{"compound": "Br10K3Mo2O", "space_group": "#139", "method": "PBE", "remark": "doubtful", "density of states within about 0.4 eV of the Fermi energy [states/eV per atom]": 0.278, "spin polarisation of the electronic states near the Fermi level [%]": 85.88}